Calculated properties

tetragonal RuNb2 (I4/mmm) | DFT-PBEsol | electronic density of states near the Fermi level (within about 0.2 eV) 0.911 states/eV per atom | average Fermi velocity 4.034 10⁵ m/s | arithmetic mean of the Voigt and Reuss shear moduli 64.27 GPa | modulus of elasticity (Hill average) 176.6 GPa | single-crystal elastic constant C11 303.9 GPa | single-crystal elastic constant C12 244.5 GPa